Computed values

With r2SCAN, we obtain for Fe2MnAl (space group I4/mmm) a ρ of 6.36 g/cc, a signed distance to the hull of all other phases (positive above) of 86 meV/atom, a cohesive energy E_c of 4.14 eV/atom and a total DOS at the Fermi energy of 0.73 per eV per atom.
Calculations on Cu6In (space group P4/mmm) with r2SCAN yield a cell volume per atom of 14 Å³/atom.
With r2SCAN, we obtain for BePN2 (space group C2/m) a total magnetic moment per atom of 0.0 μB per atom.
Calculations on a (111)-oriented Fe2SiO4 surface (space group Fddd) with r2SCAN yield a surface energy per unit area of 0.3 J/m^2.
Calculations on Ba2Ge2Bi (space group P21/m) with r2SCAN yield a calculated minimum direct band gap of 0.41 eV.
Calculations on Rb2HgSnTe4 (space group I-42m) with r2SCAN+rVV10 yield a calculated minimum direct band gap of 1.13 eV.
With r2SCAN, we obtain for Fe14CoGaGe4 (space group I-4) a cell volume per atom of 12 Å³/atom.
With r2SCAN, we obtain for Ti4Mn6AlGe (space group I4mm) a shear modulus of 57 GPa and a modulus of elasticity of 138 GPa.
With r2SCAN, we obtain for the (211) surface of Ba3SrTi2Re2O12 (space group Pn-3m) a surface energy per unit area of 1.5 J/m^2.
Calculations on Ba2SnO3 (space group P-3m1) with r2SCAN yield a formation energy of -2.4 eV/atom.
Calculations on YNiSb (space group F-43m) (type: ZrBeSi) with the RPA on a second structure type (on r2SCAN's orbitals) yield a ΔE_RPA (ZrBeSi-type phase − this phase) of 95 meV/atom.
Calculations on Ni2Al2O5 (space group Pmma) with r2SCAN+U yield a formation energy of -2.4 eV/atom.